First-principles data

B2GP-PLYP-D3(BJ)//ωB97X-D3(BJ) predicts that gas-phase negative ion formation via e⁻ + SbHBr2 → SbHBr + Br⁻ (remark: not checked against measurements) has a thermochemical threshold E_th(0 K) of -0.52 eV.

ωB97M-V//ωB97X-D3(BJ) predicts that the gas-phase dissociative ionization e⁻ + GeF4(py) → GeF3(py) + F⁺ + 2 e⁻ (py: pyridine) (remark: not checked against measurements) has a thermochemical threshold E_th(0 K) of 22.76 eV.

B2GP-PLYP-D3(BJ)//ωB97X-D3(BJ) gives the gas-phase dissociative electron attachment e⁻ + SiF3(NH3) → SiF3⁻ + NH3 (remark: not checked against measurements) a thermochemical threshold E_th(0 K) of -1.91 eV.

CCSD(T)//ωB97X-D3(BJ) predicts that the gas-phase dissociative ionization e⁻ + AlCl(NMe2) → Al(NMe2) + Cl⁺ + 2 e⁻ (remark: not checked against measurements) has a thermochemical threshold E_th(0 K) of 16.19 eV.

r2SCAN-D4//ωB97X-D3(BJ) gives the gas-phase dissociative electron attachment e⁻ + In(MeCp)Me2 → In(MeCp)Me + CH3⁻ (remark: not checked against measurements) a thermochemical threshold E_th(0 K) of 2.35 eV.

PBE0-D3(BJ)//ωB97X-D3(BJ) predicts that the gas-phase dissociative electron attachment e⁻ + FeCp(OH) → Fe(OH)⁻ + Cp (remark: not checked against measurements) has a thermochemical threshold E_th(0 K) of 2.45 eV.

CCSD(T)//ωB97X-D3(BJ) gives the gas-phase dissociative electron attachment e⁻ + Al(SiH3)3 → Al(SiH3)2⁻ + SiH3 (remark: not checked against measurements) a thermochemical threshold E_th(0 K) of 1.00 eV.

PBE0-D3(BJ)//ωB97X-D3(BJ) predicts that the gas-phase dissociative electron attachment e⁻ + Rh(EtCp) → Rh + EtCp⁻ (remark: not checked against measurements; a ground state's spin is unsure; an atom's spin-orbit lowering may be too small) has a thermochemical threshold E_th(0 K) of 1.39 eV.

B2GP-PLYP-D3(BJ)//ωB97X-D3(BJ) gives the gas-phase dissociative electron attachment e⁻ + SiF4(thf) → SiF3(thf)⁻ (as loosely held pieces) + F (thf: tetrahydrofuran) (remark: not checked against measurements) a thermochemical threshold E_th(0 K) of 4.52 eV.

PBE0-D3(BJ)//ωB97X-D3(BJ) gives e + GaH3(THF) → GaH2(THF)⁻ + H (gas-phase dissociative attachment, anion as a weakly bound complex of fragments) (thf: tetrahydrofuran) (remark: not checked against measurements) a thermochemical threshold E_th(0 K) of 2.53 eV.

ωB97M-V//ωB97X-D3(BJ) gives the gas-phase dissociative ionization e⁻ + TaCl2(OEt) → TaCl2 + OEt⁺ (rearranged) + 2 e⁻ (remark: not checked against measurements; spin-contaminated; a ground state's spin is unsure) a thermochemical threshold E_th(0 K) of 11.43 eV.

CCSD(T)//ωB97X-D3(BJ) gives dissociative electron attachment to gas-phase Al(CF3)Cl producing AlCl⁻ and CF3 (remark: not checked against measurements) a thermochemical threshold E_th(0 K) of 1.11 eV.

CCSD(T)//ωB97X-D3(BJ) gives gas-phase negative ion formation via e⁻ + AsO2Br → AsOBr⁻ + O (remark: not checked against measurements) a thermochemical threshold E_th(0 K) of 1.18 eV.

CCSD(T)//ωB97X-D3(BJ) predicts that the gas-phase dissociative electron attachment e⁻ + V(SH)4 → V(SH)3⁻ + SH (remark: not checked against measurements; a large triples correction) has a thermochemical threshold E_th(0 K) of 0.48 eV.

CCSD(T)//ωB97X-D3(BJ) gives the gas-phase ion-pair formation e⁻ + SiHMeCl → SiMeCl⁺ + H⁻ + e⁻ (remark: not checked against measurements) a thermochemical threshold E_th(0 K) of 10.32 eV.

B2GP-PLYP-D3(BJ)//ωB97X-D3(BJ) gives gas-phase negative ion formation via e⁻ + CoF2 → CoF⁻ + F (remark: not checked against measurements) a thermochemical threshold E_th(0 K) of 3.94 eV.

PBE0-D3(BJ)//ωB97X-D3(BJ) gives the reaction Mo(CO)3(NH3)(g) + e⁻ → Mo(CO)2(NH3)⁺(g) + CO(g) + 2e⁻ (remark: not checked against measurements; a ground state's spin is unsure) a thermochemical threshold E_th(0 K) of 9.06 eV.

B2GP-PLYP-D3(BJ)//ωB97X-D3(BJ) gives the gas-phase ion-pair formation e⁻ + SiFI2 → SiI2⁺ + F⁻ + e⁻ (remark: not checked against measurements) a thermochemical threshold E_th(0 K) of 9.93 eV.

CCSD(T)//ωB97X-D3(BJ) predicts that the gas-phase ion-pair formation e⁻ + MePO3H2 → CH2P(O)(OH)2⁺ (rearranged) + H⁻ + e⁻ (parent molecule: methylphosphonic acid) (remark: not checked against measurements) has a thermochemical threshold E_th(0 K) of 11.93 eV.

PBE0-D3(BJ)//ωB97X-D3(BJ) gives the gas-phase dissociative electron attachment e⁻ + IrCp(PMe3) → IrCp⁻ + PMe3 (remark: not checked against measurements) a thermochemical threshold E_th(0 K) of 1.90 eV.

B2GP-PLYP-D3(BJ)//ωB97X-D3(BJ) predicts that the gas-phase dissociative electron attachment e⁻ + TaMe3 → TaMe2 + CH3⁻ (remark: not checked against measurements; a ground state's spin is unsure; spin-contaminated) has a thermochemical threshold E_th(0 K) of 3.16 eV.

B2GP-PLYP-D3(BJ)//ωB97X-D3(BJ) predicts that the gas-phase dissociative ionization e⁻ + GaMe2(dmae) → GaMe(dmae) + CH3⁺ + 2 e⁻ (dmae: 2-dimethylaminoethoxo) (remark: not checked against measurements) has a thermochemical threshold E_th(0 K) of 13.04 eV.

PBE0-D3(BJ)//ωB97X-D3(BJ) gives the gas-phase ion-pair formation e⁻ + SiH2(PMe3) → SiH2⁻ + PMe3⁺ + e⁻ (remark: not checked against measurements) a thermochemical threshold E_th(0 K) of 8.23 eV.

CCSD(T)//ωB97X-D3(BJ) predicts that the gas-phase reaction e + AgCl(CO) → Ag(CO) + Cl⁺ + 2e (remark: not checked against measurements) has a thermochemical threshold E_th(0 K) of 17.13 eV.